Simulation summary

At the mTASK level, Al3PAs2 (I-4m2, no. 119) shows a hole mass (harmonic mean over directions) of 0.339 m_e.
According to PET-OMat-S (machine-learned potential), ZrPd2P2 (P-3m1, no. 164) has a lowest optical phonon at the zone centre (negative if imaginary) of 117.8 cm⁻¹.
According to r²SCAN+D3(BJ), yttrium indium oxide (YInO3) (Pnma, no. 62) (+1.6% (010) biaxial strain, out-of-plane dimension fixed) has a lowest optical phonon at the zone centre (negative if imaginary) of -34.28 cm⁻¹, a mean electronic relative permittivity of 4.265 and a long-wavelength refractive index (mean over directions) of 2.065.
At the DFT-LDA level, Pd5AgS (P4/mmm, no. 123) shows an energy of formation of -0.17 eV/atom.
According to SOGGA11, wurtzite magnesium selenide (P63mc, no. 186) (ε_biax = -1.2% in the (10-10) plane) has a volume of 27.1 Å³/atom.
At the HSE06+D3(BJ) level, monoclinic silicon arsenide (C2/m, no. 12) (under 3 GPa pressure) shows a volume of 19.7 Å³/atom.
According to r²SCAN, CdZnSeTe (I212121) has an energy of formation of -0.66 eV/atom.
At the GGA-PBEsol level, KLiCdO2 (P3m1, no. 156) shows a volume of 14.4 Å³/atom.
According to PBEsol+D3(BJ), Ba8P4SO (C2/m, no. 12) (remark: doubtful: it includes the strain energy of another functional's geometry) has an energy of mixing from Ba4P2O and Ba4P2S in the Cmce structure of 1.674 meV/atom.
At the PBEsol+D3 level, Ba2AuSb (R-3m, no. 166) shows an energy of formation of -1.01 eV/atom.
At the PET-MAD-S 1.6 (machine-learned potential) level, Mg4SnSSe4 (R3m, no. 160) shows an elastic constant C44 of 43.90 GPa, a Poisson's ratio (Hill average) of 0.232, a longitudinal speed of sound in a polycrystal of 5.221 km/s, a transverse speed of sound in a polycrystal of 3.086 km/s and an elastic Debye temperature of 366.8 K.
According to HSE, Al4NP2As (Cm, no. 8) (remark: doubtful) has a mean electron mass of 0.21 m_e.